Computed values

Crystal; System; Theory; Remark; Loss of infrared intensity per cell, expressed as that of a single line of equal height [km/mol]
hydroxylated α-Al2O3(0001), with 15.3 bridging OH per nm²; "loss peak (mostly the O-H stretch of OH bonded to two Al; the lower in wavenumber of 2 such) in the infrared difference spectrum (after less before, reacting groups only, field normal to the surface, 20 cm-1 line width) of the step O-H* + O-HfCl3* → (O)2HfCl2* + HCl (earlier: HfCl4 binds at O-H and loses Cl as HCl), 1.4 nm² cell"; r2SCAN+rVV10; "not checked against measurements; the product may have lower forms"; 6.3
hydroxylated monoclinic HfO2(-111) slab carrying 2.3 bridging and 2.3 terminal OH groups per square nanometer; loss peak (mostly the bend of OH bonded to two Hf) in the infrared difference spectrum (after less before, reacting groups only, field normal to the surface, 20 cm-1 line width) of the step O-H* + HfI4 → O-HfI3* + HI, 1.3 nm² per periodic cell; r2SCAN+rVV10; "not checked against measurements; the product may have lower forms"; 1.3
bare Ru(0001); loss peak (mostly the symmetric C-H stretch of CH3 bonded to O) in the infrared difference spectrum (after less before, reacting groups only, field normal to the surface, 20 cm-1 line width) of the step OMe* + H* → MeOH (earlier: MeOH dissociates at a bond to H), 1.0 nm² cell; r2SCAN+rVV10; "not checked against measurements; the product may have lower forms"; 12
Si(100)-(2×1), with one H on each dimer atom; loss peak (mostly the Si-H stretch of SiH bonded to three Si) in the infrared difference spectrum (after less before, reacting groups only, field normal to the surface, 20 cm-1 line width) of the step Si-H* + HfCl4 → Si-Cl* + HfHCl3, 1.2 nm² cell; r2SCAN+rVV10; "not checked against measurements; this method's intensities are noisy on Si and Ge, and weak ones by twofold or more; the product may have lower forms"; 17
low-cristobalite SiO2(101) (single-silanol coverage: 4.9 nm⁻²); loss peak (mostly the bend of OH bonded to Hf and Si) in the infrared difference spectrum (after less before, reacting groups only, field normal to the surface, 20 cm-1 line width) of the step O-HfCl3* + H2S → O-HfCl2(SH)* + HCl (earlier: HfCl4 binds at O-H and loses Cl as HCl), 1.6 nm² per periodic cell; r2SCAN+rVV10; "not checked against measurements; the product may have lower forms"; 100